Calculated properties

K2NaP [P6_3/mmc] was studied in r2SCAN+rVV10, where its nearest neighbours (Na–P) equals 2.99 Å and its nearest neighbours (K–K) equals 3.37 Å. BiFe2MgO6 [R3] was studied in r2SCAN+U, where its nearest neighbours (Fe–O) equals 1.96 Å, its nearest neighbours (Mg–O) equals 2.11 Å and its nearest neighbours (Bi–O) equals 2.21 Å. Within r²SCAN, Au4InMgSc2 [R-3m] is found to have a nearest neighbours (Mg–Au) of 2.79 Å, a nearest neighbours (Sc–Au) of 2.84 Å and a nearest neighbours (Au–In) of 2.94 Å. Cu2S2SeTe [Cmc2_1] was studied in r²SCAN, where its nearest neighbours (Cu–S) equals 2.29 Å, its nearest neighbours (Cu–Se) equals 2.41 Å and its nearest neighbours (Te–S) equals 2.48 Å. Within r2SCAN+rVV10, BiRuV [P4/nmm] is found to have a nearest neighbours (V–Ru) of 2.57 Å and a nearest neighbours (Ru–Bi) of 2.93 Å. B2GeNi5Zn2 [P4/mbm] was studied in r²SCAN, where its nearest neighbours (Ni–B) equals 2.01 Å, its nearest neighbours (Ni–Ge) equals 2.43 Å and its nearest neighbours (Zn–B) equals 2.45 Å. Mg2NiSn2 [C2/m] was studied in r²SCAN, where its nearest neighbours (Ni–Sn) equals 2.56 Å and its nearest neighbours (Mg–Ni) equals 2.73 Å. brucite H2MgO2 [P-3m1] was studied in r2SCAN+rVV10, where its nearest neighbours (O–H) equals 0.96 Å and its nearest neighbours (Mg–O) equals 2.09 Å. Within r²SCAN, BaO6V2 [C2/m] is found to have a nearest neighbours (V–O) of 1.66 Å and a nearest neighbours (Ba–O) of 2.58 Å. Ba3NaNpO6 [R-3c] was studied in r²SCAN, where its nearest neighbours (Np–O) equals 2.15 Å, its nearest neighbours (Na–O) equals 2.52 Å and its nearest neighbours (Ba–O) equals 2.64 Å. Within r²SCAN, AuBa2Ge3Zn4 [P-4m2] is found to have a nearest neighbours (Zn–Ge) of 2.57 Å, a nearest neighbours (Au–Zn) of 2.63 Å and a nearest neighbours (Ba–Zn) of 3.45 Å. Fr3InBi2 [Ibam] was studied in r2SCAN+rVV10, where its nearest neighbours (In–Bi) equals 3.01 Å and its nearest neighbours (Fr–Bi) equals 3.85 Å. Within r²SCAN, IrPd2Zn5 [I4/mmm] is found to have a nearest neighbours (Pd–Zn) of 2.61 Å, a nearest neighbours (Ir–Zn) of 2.68 Å and a nearest neighbours (Zn–Zn) of 2.68 Å. Within r²SCAN, HgO8Ru2Tl [C2/m] is found to have a nearest neighbours (Ru–O) of 1.73 Å, a nearest neighbours (Hg–O) of 2.33 Å and a nearest neighbours (Tl–O) of 2.70 Å. Within r2SCAN+rVV10, Cs6H2Br3F [C2/m] is found to have a nearest neighbours (Cs–F) of 3.04 Å, a nearest neighbours (Cs–H) of 3.17 Å and a nearest neighbours (Cs–Br) of 3.53 Å. Within r²SCAN, Co5InTi4 [P4/mmm] is found to have a nearest neighbours (Ti–Co) of 2.50 Å and a nearest neighbours (Co–In) of 2.76 Å.